| Crystal | System | Functional | Remark | Energy of adsorption of the unreacted species (exothermic taken as negative) [eV] | Energy of reaction ΔEr (reactants and products both separated) [eV] | Energy of the separated products relative to the separated reactants for the best site identified [eV] | pre-desorption reaction energy E_rxn (vs. separated reactants) [eV] | Desorption energy E_des of the gaseous product [eV] |
|---|---|---|---|---|---|---|---|---|
| α-cristobalite SiO2(101) with 4.9 single silanols per nm² | reaction O-H* + Nb(OEt)5 → O-Nb(OEt)4* + EtOH (first ligand exchange), 1.63 nm² cell | RPBE//r²SCAN+rVV10 | not checked against measurements | 0.37 | -0.02 | 0.23 | 0.02 | -0.04 |